Task: estimate the r2SCAN+D3(BJ) result for ordered Hf$_{0.5}$Ti$_{0.5}$S$_{2}$ in P$\bar{3}$m1 (superlattice, 2/2 stacking).
Answer: reciprocal of the direction-averaged inverse hole effective mass 0.768 m0

Task: estimate the r2SCAN meta-GGA result for orthorhombic perovskite TiBaO$_{3}$ (remark: doubtful).
Answer: reciprocal of the direction-averaged inverse hole effective mass 1.255 m0

Task: estimate the HSE06 hybrid DFT result for Al$_{2}$K$_{2}$SeS$_{3}$ in Cm.
Answer: reciprocal of the direction-averaged inverse hole effective mass 0.682 m0

Q: What does GGA-PBEsol give for Al$_{4}$Se$_{3}$STe$_{2}$ in Cm (remark: doubtful)?
A: The reciprocal of the direction-averaged inverse hole effective mass is 0.559 m0.